DFT results

Compound & Case & Method & Mean q_B(Mg) [e] & Mean q_B(Hf) [e] & Mean q_B(O) [e] \\
\hline
Mg-doped monoclinic HfO₂ (P21/c) with Mg on 6.25% of cation sites and charge-compensating vacancies on 3.12% of O sites & in-plane lattice fixed to the polar phase's (001) plane at -2% biaxial strain, most stable orientation of this phase, one Hf₃₀Mg₂O₆₂ special quasirandom structure & r2SCAN+rVV10 & 1.76 & 2.71 & -1.37 \\